First-principles data

formula  space group  system  functional  remark  result
VNbCN  P3m1  (11-20) surface plane, film thickness 7.3 Å  DFT (PBE)  -  mean density of states in a window of roughly ±0.2 eV centred on E_F 0.817 states/eV per atom
Sc2Ni2Sn  P4/mbm  (100) surface, 7.1 Å film  DFT (r2SCAN)  doubtful: it includes the strain energy of another functional's geometry  surface energy σ 1.55 J/m2
tetrataenite (NiFe)  -  (110) surface plane, film thickness 7.0 Å  DFT (LDA)  doubtful: it includes the strain energy of another functional's geometry  surface energy σ 3.07 J/m2
ordered AlSe0.75S0.25  R3m  Ga atom occupying an Al lattice site (site 1 of 4), on 1 of 16 sublattice sites  hybrid DFT (HSE06)  -  calculated largest E_g near the Fermi energy 1.846 eV; calculated occupied-unoccupied gap 1.846 eV